Simulation summary

| Formula | Space group | Case | Method | Remark | Formation enthalpy [eV per atom] | measured |
|---|---|---|---|---|---|---|
| Ag2Ga2SSe3 | P3m1 | - | LDA | doubtful: it includes the strain energy of another functional's geometry | -0.08 | - |
| HfMoO$_{4}$ | Pc | - | PBE | - | -2.59 | - |
| Hf$_{2}$Zn | I4/mmm | - | MACE-MPA-0 (machine-learned potential) | - | -0.18 | - |
| ferroelectric LiTaO3 | R3c | started as Cc | r2SCAN | doubtful: it includes the strain energy of another functional's geometry | -2.93 | formation enthalpy = -1419.2 kJ/mol (hexagonal, 298 K) |
| SiSn | Pm$\bar{3}$m | - | PBE | - | 0.48 | - |
| ErNiGe2 | Immm | - | PBE | - | -0.69 | - |
| manganese(III) metaphosphate | Cc | - | PBE+U | - | -2.52 | - |
| InAl$_{2}$N$_{2}$As | P3m1 | - | PW91 | - | -0.45 | - |
| Sn$_{2}$SbAuS$_{5}$ | P3m1 | - | r2SCAN | doubtful: it includes the strain energy of another functional's geometry | -0.20 | - |
| PdAgCuIn | P3m1 | - | PBEsol | - | 0.00 | - |
| Ge3Si3N8 | P-6 | - | PBE | doubtful: it includes the strain energy of another functional's geometry | -0.53 | - |
| PZT 50/50 | P4/mmm | - | PBE | - | -2.35 | - |
| NbWC | P3m1 | - | PBE | - | -0.34 | - |
| GaInPSb | Pmm2 | - | PBEsol | - | -0.12 | - |
| Ba3TaPb2O9 | P4/mmm | - | SevenNet-l3i5 (machine-learned potential) | - | -2.17 | - |
| V$_{6}$Co$_{7}$Ge$_{16}$ | Fm$\bar{3}$m | - | PBE | - | -0.01 | - |
| LiAlVO$_{4}$ | Imma | - | PBE+U | - | -2.82 | - |
| SnZnTiTe$_{4}$ | R3m | - | rVV10 | - | -0.36 | - |
| NaLi$_{2}$F$_{3}$ | P2/m | - | PET-MAD-S 1.6 (machine-learned potential) | - | -3.06 | - |
| Zr$_{2}$Si$_{4}$CGe$_{5}$ | P3m1 | - | PBEsol | doubtful: it includes the strain energy of another functional's geometry | 0.26 | - |
| GaInSiGeO$_{7}$ | P1 | - | PBE | - | -1.93 | - |
| Ir2NiRhAl8 | C222 | - | r2SCAN | doubtful: it includes the strain energy of another functional's geometry | -0.63 | - |
| Sc3Ga2N5 | R-3m | - | PBEsol | - | -1.30 | - |
| InAlSe3 | R-3c | - | PBE | - | -0.51 | - |